Computed values

Cu2GeSeS2 (Cc), (110) facet
functional: r2SCAN meta-GGA
specific surface energy: 0.43 J/m2

scheelite-type CaMoO4 (I41/a)
functional: HSE06 with spin-orbit coupling where it matters, at 300 K
density of states effective mass for electrons m_de with the HSE06 hybrid functional: 2.65 m_0

sodium trivanadate (NaV3O8) (P21/m)
functional: HSE06 hybrid DFT
formation energy per atom: -2.37 eV per atom

CuAu-ordered Ga2AsP (P-4m2), gap: HSE06, wavelength: 589, thickness: 500
functional: an independent-particle absorption spectrum (r²SCAN, shifted to HSE06's gap)
calculated optical absorption edge minus bandgap: 0.14 eV
refractive index at a wavelength of 589 nm: 3.54
Δn at 589 nm: 0.014

K4Na2Si6O15 (C2/c), (10-1) surface
functional: r2SCAN meta-GGA
ionization energy: 4.42 eV

titanium tantalum selenide TiTa2Se4 (C2/m)
functional: GGA-PBEsol
remark: the magnetic order is undecided
maximum local magnetic moment: 0.72 μB
spontaneous magnetization: 0.00 T
magnitude of the spin polarisation P at the Fermi energy: 0.00 %
energy by which FM order is favored over the best competing order: -3 meV per magnetic atom

Sr4RuO6 (R-3c), (11-20) surface
functional: r2SCAN meta-GGA
non-dissociative CH4 adsorption energy with the r2SCAN functional: -0.18 eV

intermetallic TaMo3 (Fm-3m)
functional: r2SCAN meta-GGA
theoretical density: 12.07 g/cm³
ΔE vs. competing phases: 19 meV per atom
energy of cohesion: 6.33 eV per atom
density of states at the Fermi level: 0.50 per eV per atom